## bare Ru(0001), reaction Hf(NO3)4 → HfN4O12* (with its ring open) at a full inhibitor layer of acetylacetone (enol) (bound by Hacac → C5H7O2* + ½ H2; 2.5 per nm²), less one molecule per cell,, 1.57 nm² cell
r²SCAN+rVV10 results
remark: other bonds change too
q_Bader of the reacting O atom at the transition state: -0.87 e
q_Bader of the reacting N atom at the transition state: 0.04 e

## amorphous In-Ga-Zn-O (In:Ga:Zn = 5:1:6), Zn atom (bonded to 4 O; 3.75 Å from the defect) at an O vacancy (charge +2; the missing O was bonded to 2 In and 2 Zn; nearest metals Zn at 2.3 Å, In at 2.4 Å, Zn at 2.5 Å, In at 2.6 Å and Zn at 3.0 Å)
r2SCAN results
remark: not checked against measurements; a learned potential made the glass; without the cell's charged background, about 0.2 eV higher per unit of positive charge; with the core hole its sign may differ
initial-state Zn 1s core-level binding energy shift relative to the Zn average in the defect-free film: -0.21 eV
initial-state zinc 1s core-electron binding energy minus that of the same atom without the defect: 0.46 eV